- SrZn$_{2}$Al$_{2}$ (I4/mmm): WC E$_{form}$ -0.3 eV/atom
- KCuC$_{2}$ (P4/mmm): SG4 E$_{form}$ 0.4 eV/atom
- Sn$_{2}$Ge$_{3}$S$_{2}$Se$_{3}$ (R3m): MACE-MPA-0 (machine-learned potential) E$_{form}$ -0.3 eV/atom
- RuTiAl (I4mm): LAK (remark: doubtful: it includes the strain energy of another functional's geometry) E$_{form}$ -0.7 eV/atom
- SnPbSi$_{2}$Te$_{6}$ (P312): BEEF-vdW E$_{form}$ -0.2 eV/atom
- Ba$_{2}$MgCdZn$_{2}$Se$_{6}$ (C2/m): DFT-r2SCAN E$_{form}$ -1.4 eV/atom
- Ti$_{2}$Co (I4/mmm): PET-OMat-S (machine-learned potential) E$_{form}$ -0.3 eV/atom
- ZnIn$_{2}$SnO$_{6}$ (R-3): DFT (LDA) (remark: doubtful: it includes the strain energy of another functional's geometry) E$_{form}$ -1.8 eV/atom
- Al3Ga2PAs4 (Imm2): DFT-r2SCAN E$_{form}$ -0.6 eV/atom
- CuGeP$_{2}$ (I-42d): DFT-HSE06 E$_{form}$ 0.0 eV/atom
- Ba$_{3}$La (I4/mmm): MACE-MPA-0 (machine-learned potential) E$_{form}$ 0.2 eV/atom
- C$_{2}$FNO (P-1): WC (remark: doubtful: it includes the strain energy of another functional's geometry) E$_{form}$ -0.4 eV/atom
- BaRuAs (P4/nmm): DFT-HSE06 E$_{form}$ -0.8 eV/atom
- Tl$_{2}$SnPbTe$_{3}$ (Cm): DFT-HSE06 E$_{form}$ -0.3 eV/atom
- Ba$_{2}$TlNbO$_{6}$ (Fm-3m): SCAN E$_{form}$ -2.7 eV/atom
- InAl$_{2}$GaAsP$_{3}$ (Pm): DFT-r2SCAN E$_{form}$ -0.5 eV/atom